Simulation summary

r2SCAN+D3(BJ) run on Pt3Se4TeS (space group Cm) finished: density = 9.265 g/cm³, mean distance to the nearest neighbour = 2.494 Å, lattice constant a = 6.507 Å, lattice constant b = 11.28 Å, lattice constant c = 5.183 Å, β of the conventional cell = 90.56 °
r2SCAN run on ZrPd2Cd (space group Fm-3m) finished: density = 9.798 g/cm³, mean distance to the nearest neighbour = 2.841 Å, lattice constant a = 6.560 Å, mean distance from the Cd site to its 8 nearest neighbours = 2.841 Å